First-principles data

We ran r2SCAN shifted to the HSE06 gap on HfH2S (R3m) and found that its calculated offset of the absorption onset above the band gap is 0.13 eV, its threshold energy for direct absorption of 10 per micrometer is 1.25 eV, its absorption coefficient at 589 nm from direct transitions is 25 per μm and its theoretical maximum power conversion efficiency of a 0.5 μm thick solar cell from direct absorption is 28.6 %.

We ran r2SCAN+SOC on BaAgRhCl6 (P312) and found that its spin-splitting energy ΔE (VB) is 12 meV and its spin-orbit-induced spin splitting in the conduction band is 11 meV.

We ran HSE06 on La2Cu2O5 (Pbam) and found that its calculated electronic band gap is 3.08 eV.

We ran HSE06 on Ag2HgGeSe2S2 (Fmm2) and found that its calculated electronic band gap is 0.82 eV.

We ran r2SCAN on Mn2WAl (Fm-3m) and found that its average QTAIM charge of Mn is -0.08 e, its average QTAIM charge of W is -0.66 e and its average QTAIM charge of Al is 0.81 e.

When C5H4CuO4 (P41212) is calculated with r2SCAN+rVV10, the calculated min. direct gap is 1.71 eV.

We ran r2SCAN on Gd3NSe3 (Pnma) and found that its N_V (300 K) is 2.4e+19 per cm³, its energy separation to the next valence band of the same spin is 0.00 eV and its splitting between the highest spin-up and highest spin-down valence states is 0.09 eV.

When Sr2VMoO6 (Cmmm) is calculated with r2SCAN+U shifted to the HSE06 gap, the refractive index for 589 nm light polarised parallel to the a-axis is 1.18, the b-axis refractive index at 589 nm is 3.34 and the refractive index at 589 nm for light polarized along c is 3.15.

When C3H3F3NNaO3S (Pnma) is calculated with r2SCAN+rVV10, the hole effective mass along the c axis is 3.1 m₀ and the hole effective mass along b is 11 m₀.

We ran r2SCAN on K2NbSi6O15 (P-1) and found that its DOS effective mass m_d* of the conduction band is 11 m₀, its conduction-band effective DOS at 300 K is 9e+20 per cm³, its E(next same-spin CB) − E(lowest CB) is 0.04 eV, its opposite-spin CB edge relative to the overall CB minimum is 0.48 eV, its effective hole mass is 24 m₀ and its m*_DOS,h is 10 m₀.

We ran r2SCAN shifted to the HSE06 gap on Li3Rh3GeO8 (R-3m) and found that its threshold energy for direct absorption of 1 per micrometer is 3.52 eV, its calculated offset of the absorption onset above the band gap is 0.26 eV, its threshold energy for direct absorption of 10 per micrometer is 3.71 eV, its absorption coefficient at 589 nm from direct transitions is 0.00 per μm and its theoretical maximum power conversion efficiency of a 0.5 μm thick solar cell from direct absorption is 1.3 %.

When Eu2PtN2 (I4/mmm) is calculated with r2SCAN, the site-projected magnetic moment of Eu is 6.28 μB, the site-projected magnetic moment of Pt is -0.29 μB and the site-projected magnetic moment of N is -0.36 μB.

We ran r2SCAN+rVV10 on Rb3KTl2Cl6 (C2/m) and found that its m_e* at 6° from a is 0.58 m₀, its m_e*[010] is 0.59 m₀ and its m_e* at 6° from the ab-plane normal is 0.84 m₀.

We ran HSE06 on PbGaF5 (I4/m) and found that its calculated min. direct gap is 6.58 eV, its calculated band gap with SOC is 5.97 eV and its calculated smallest same-k valence-to-conduction gap with SOC is 6.17 eV.

We ran r2SCAN+rVV10 on PbC12N4H10Br2 (P-1) and found that its conduction-band effective mass at 15° from [101] is 1.4 m₀, its conduction-band effective mass at 13° from [1−1−1] is 3.9 m₀ and its conduction-band effective mass at 28° from [110] is 14 m₀.

We ran r2SCAN on NbFeOsAl (F-43m) and found that its DOS effective mass m_d* of the conduction band is 0.49 m₀, its conduction-band effective DOS at 300 K is 8.7e+18 per cm³, its energy separation to the next conduction band is 0.54 eV, its effective hole mass is 0.60 m₀, its m*_DOS,h is 1.2 m₀ and its N_V (300 K) is 3.2e+19 per cm³.

When Y4AuC2S (P-6m2) is calculated with r2SCAN, the product of resistivity and electron mean free path along the least favourable axis is 89.9 ×10⁻¹⁶ Ω m².

When Sc3Mo2Si3 (P6_3/mcm) is calculated with r2SCAN, the ε″ (interband, 0.5 eV) is 47, the ε″ (interband, 0.75 eV) is 41, the ε″ (interband, 1 eV) is 32, the ε″ (interband, 1.25 eV) is 28, the ε″ (interband, 1.5 eV) is 30 and the ε″ (interband, 2 eV) is 21.

We ran r2SCAN on BaIr3Ge2 (P6/mmm) and found that its magnitude of e²qQ/h at the Ge site is 29.7 MHz and its highest pure quadrupole resonance frequency of germanium is 4.95 MHz.

We ran r2SCAN+SOC on Sr2B2O5 (strontium pyroborate) (P-1) and found that its spin-splitting energy ΔE (VB) is 0.00 meV, its valence-band spin-splitting coefficient α is 0.00 eV Å, its spin-orbit-induced spin splitting in the conduction band is 0.00 meV and its coefficient α of the linear-in-k spin splitting in the conduction band is 0.00 eV Å.

We ran r2SCAN+rVV10 on AgHgSBr (Pmma) and found that its zz component of the Ag electric-field-gradient tensor in its principal axis system is -11.4 ×10²¹ V/m², its EFG asymmetry parameter η at the Ag site is 0.92, its zz component of the S electric-field-gradient tensor in its principal axis system is -8.11 ×10²¹ V/m², its EFG asymmetry parameter η at the S site is 0.32, its magnitude of e²qQ/h at the S site is 13.6 MHz and its highest pure quadrupole resonance frequency of sulfur is 6.92 MHz.

We ran r2SCAN on Mg4RhPt3 (P4/mmm) and found that its DOS at the Fermi level (SOC included) is 0.28 per eV per atom and its cohesive energy per atom with spin-orbit coupling (SOC) is 4.21 eV per atom.

We ran r2SCAN+U+rVV10 on RbTl3Mn2Cl9 (P-3m1) and found that its average QTAIM charge of Rb is 0.88 e, its average QTAIM charge of Tl is 0.79 e, its average QTAIM charge of Mn is 1.52 e and its average QTAIM charge of Cl is -0.70 e.

We ran r2SCAN on SrGeV2O8 (P-3) and found that its bandgap pressure coefficient α_P is -24.4 meV/GPa, its calculated ∂E_g/∂(ln V) is 0.78 eV, its calculated derivative of the smallest direct gap with respect to ln V is -1.92 eV and its modulus of hydrostatic compression is 32.2 GPa.